[r2SCAN] Al₃Au₈La₃ in No. 12: clean-limit coherence length (r2SCAN) = 590 nm, London magnetic penetration depth of the defect-free crystal from r2SCAN = 70 nm, r2SCAN-calculated λ × mean-squared phonon energy = 87 meV², logarithmic average phonon frequency ω_log in r2SCAN = 8.4 meV